First-principles data

Formula; System; Method; Remark; Quadrupole coupling C_Q of ⁷¹Ga [MHz]
amorphous InGaZnO4 of low density (5.24 g/cm³); "Ga atom (bonded to 4 O; 3.37 Å from the defect) at an O vacancy holding one H (charge -1; as H on metal; the missing O was bonded to 2 In and 2 Zn; nearest metals Zn at 2.1 Å, In at 2.2 Å, In at 2.3 Å, Zn at 2.3 Å and Ga at 3.4 Å)"; HSE06 on r2SCAN geometries; "such values missed their lab check; a learned potential made the glass; it may ionize in a larger cell; metals trap two of the electrons, and in HSE06 such forms are almost never as stable as charge +1"; 17.6